Simulation summary

According to optB88-vdW on rev-vdW-DF2 geometries, an ordered monolayer of the phosphonic acid C6H7O3P (R-PO(OH)2 → RPO3H* + ½ H2, R = phenyl) on bare Re(0001) surface (packing density 4.36 molecules/nm², 2 per supercell) (remark: this kind of calculation missed its lab check; such changes were mostly too negative; noisy by about 0.05 eV) has a ΔΦ of -2.65 eV.
At the optB88-vdW on rev-vdW-DF2 geometries level, an ordered monolayer of the phosphonic acid C12H11O3P (R-PO(OH)2 → RPO3H* + ½ H2, R = biphenyl-4-yl) on bare Ir(111) surface (packing density 5.24 molecules/nm², 2 per supercell) (remark: this kind of calculation missed its lab check; such changes were mostly too negative; noisy by about 0.05 eV) shows a ΔΦ of -3.23 eV.
At the r2SCAN+rVV10 on rev-vdW-DF2 geometries level, an ordered monolayer of the sulfonic acid C6H6O3S (R-SO3H → RSO3* + ½ H2, R = phenyl) on bare Ta(110) surface (packing density 3.72 molecules/nm², 2 per supercell) (remark: this kind of calculation missed its lab check; such changes were mostly too negative; a ring has leant over, and binds through its carbons) shows a ΔΦ of -0.20 eV.
According to BEEF-vdW on rev-vdW-DF2 geometries, an ordered monolayer of the phosphonic acid C18H39O3P (R-PO(OH)2 → RPO3H* + ½ H2, R = octadecyl) on bare WC(0001), ending in W (3.42 molecules per nm², 1 per cell) (remark: this kind of calculation missed its lab check; such changes were mostly too negative) has a ΔΦ of -2.41 eV.